DFT results

compound  space group  system  method  remark  Hf-177 isotropic HFCC [MHz]  axial part (A∥ − A_iso)/2 of the ¹⁷⁷Hf hyperfine tensor [MHz]
monoclinic hafnium oxide  P21/c  S-Si pair (SO–SiHf), charge -1, spin 1/2, on the O site with 4 Hf at a mean 2.20 Å, about C1 symmetry, nucleus: Hf with 6 O at 2.03 to 2.21 Å and 1 S at 2.50 Å, 4.33 Å from the atom with the most spin  PBEsol on HSE06 geometries  this charge is never the stable one; the isotropic part lacks core polarization  37.4  4.32